First-principles data

Formula  Symmetry  Method  E_form [eV atom⁻¹]
Ca2BiVO6  Cmc2_1  r2SCAN  -2.7